crystal	symmetry	functional	polycrystalline longitudinal sound velocity [km/s]	isotropic aggregate VS [km/s]	Debye temperature derived from elastic moduli [K]
monoclinic NbW₂CN₂	Cm	PBEsol	7.311	4.312	653.7
monoclinic AlB₂AsPSb	Cm	PBEsol	6.640	3.990	508.0
monoclinic SrCa₃Ag₈	Cm	PBEsol	3.549	1.694	199.9
monoclinic CaLa₃Pd₂Zn₄	C2	PBEsol	3.809	1.962	233.9
rhombohedral In₃SnPb₂Sb₃	R3	PBEsol	2.891	1.520	164.2
orthorhombic HfTiGe	Ima2	HSE12s	5.437	3.246	410.3
cubic TiTaMo₂	Fm-3m	PET-OMAD-S (machine-learned potential)	4.588	1.766	237.4
cubic Pd₆InSn	Fm-3m	PET-OMat-S (machine-learned potential)	4.291	2.038	268.3
cubic HgPt₃Al₈	Pm-3m	MACE-MPA-0 (machine-learned potential)	4.504	2.282	290.1
cubic ZrZn₃	Pm-3m	MACE-MPA-0 (machine-learned potential)	5.274	2.965	382.2
monoclinic Ti₄CuAgAl₆	C2/m	PBEsol	6.781	3.905	519.7
monoclinic LaY₂Tl₃Se₆	C2/m	PBEsol	3.331	1.880	203.2
orthorhombic Ta₅Co	Cmmm	PBEsol	4.407	2.158	284.0
cubic MgZr₃P	Pm-3m	MACE-MPA-0 (machine-learned potential)	5.372	2.761	321.2
monoclinic Zr₆Al₂GaC₃	C2/m	PBEsol	6.282	3.606	465.9
monoclinic Ti₁₀AlGa	C2/m	PBEsol	6.130	3.142	414.2